Simulation summary

tetragonal VIrGe (P-42m) was studied in DFT-PBEsol, where its E_f equals -0.30 eV/atom. tetragonal AgCu2PS4 (I-42m) was studied in MACE-MPA-0 (machine-learned potential), where its E_f equals -0.26 eV/atom. Within DFT-PBEsol, cubic Rb2NbBr6 (Fm-3m) is found to have an E_f of -1.45 eV/atom. PdSiS2Te (C2/m) was studied in DFT (r2SCAN) (remark: doubtful: it includes the strain energy of another functional's geometry), where its E_f equals -0.49 eV/atom.